Calculated properties

At the PET-OMat-S (machine-learned potential) level, NbP (niobium phosphide) [Pnma] shows a G$_{Hill}$ of 92.70 GPa, an aggregate Young's modulus Y (VRH) of 237.9 GPa, a Voigt-Reuss-Hill Poisson ratio ν$_{VRH}$ of 0.283, a longitudinal sound velocity v$_l$ (polycrystalline) of 6.763 km/s, a polycrystalline transverse sound velocity of 3.720 km/s and a Debye temperature from elastic constants of 496.7 K.
According to PET-OMat-S (machine-learned potential), Zn$_5$SrSe$_6$ [C2/m] has a V/N of 22.3 Å³ per atom.
According to r²SCAN+D3(BJ), Al$_4$Ga$_4$Te$_3$SeS$_4$ [P3m1] (-4.5% uniaxial strain along [11-20], other dimensions held) (remark: doubtful) has a hole conductivity effective mass (directional harmonic mean) of 0.275 m_0.
At the DFT-PBEsol level, SnPt$_2$U [P6$_3$/mmc] (+1.6% biaxial strain in the (0001) plane) shows a lattice parameter a of 4.195 Å, a cell length c of 11.15 Å, a mass per unit volume of 14.59 g/cm^3, an average nearest-neighbor distance of 2.770 Å, a minimum first-shell coordination distance d$_{min}$ of Pt of 2.745 Å and a longest Pt–X distance (X = first-shell neighbor) of 2.806 Å.
According to N12, Ga$_4$InN$_2$As$_3$ [R3m] (+2.4% uniaxial strain along [11-20]) has an energy difference ΔE with respect to the unstrained lattice of 1.160 meV/atom and a uniaxial tensile stress (negative in compression) of 1.327 GPa.
According to DFT (r2SCAN), B$_4$As$_3$P [P$\bar{4}$3m] has a V/N of 13.2 Å³ per atom.
According to LAK, GaZnNi$_4$Hf$_2$ [P$\bar{3}$m1] has a density of electronic states g(E) within roughly 0.2 eV on either side of the Fermi level of 0.611 states/eV per atom.
According to PET-MAD-S 1.6+D3(BJ) (machine-learned potential), β-GaS [P63/mmc] (+4.5% shear strain between [11-20] and [1-100]) has an energy difference ΔE with respect to the unstrained lattice of 5.382 meV/atom and a shear stress component of 1.825 GPa.
According to HSEsol, Ba2SnO2S2 [P21/m] has a photon energy at which the absorption coefficient reaches 10 μm⁻¹ of 4.285 eV, a reflectance (589 nm) of 13.45 %, a RI at 589 nm of 2.158, an extinction coefficient at 589 nm of 0.000, a RI at 193 nm of 2.559 and an extinction coefficient at 193 nm of 1.232.
At the DFT-PBEsol level, AlInNa$_2$Te$_4$ [I$\bar{4}$] shows a hole conductivity effective mass (directional harmonic mean) of 0.443 m_0, a G$_{Hill}$ of 5.45 GPa, an aggregate Young's modulus Y (VRH) of 14.97 GPa, a c$_{11}$ of 41.60 GPa and a c$_{12}$ of 20.12 GPa.
At the DFT-PBEsol level, GeTa$_4$C$_4$Sn [I$\bar{4}$] shows a V/N of 15.9 Å³ per atom.
According to DFT-PBEsol, Ge3Si2 [Imma] has a formation energy from the elements of 0.01 eV atom⁻¹.
At the MACE-MPA-0+D3(BJ) (machine-learned potential) level, SnGeSSe3 [P21/m] (+1.5% biaxial strain in the (100) plane) shows an energy difference ΔE with respect to the unstrained lattice of 4.090 meV/atom and a mean in-plane stress (negative in compression) of 1.825 GPa.
According to optB88-vdW+SOC, TiZr3S4Se4 [P3m1] has a density of electronic states g(E) within roughly 0.4 eV on either side of the Fermi level of 0.458 states/eV per atom.
At the DFT (r2SCAN) level, Ca2MgHgP4 [I-4m2] shows a V/N of 20.8 Å³ per atom.
According to MS-PBEl, SrCuBi [P-6m2] has a density of electronic states g(E) within roughly 0.2 eV on either side of the Fermi level of 0.272 states/eV per atom and a mean magnitude of the group velocity on the Fermi surface of 3.917 10⁵ m/s.